Calculated properties

Compound  Symmetry  Theory  Specific surface energy [J m-2]
(1 1 2)-oriented orthorhombic Ta2VB4 surface  Immm, No. 71  DFT-r2SCAN  2.87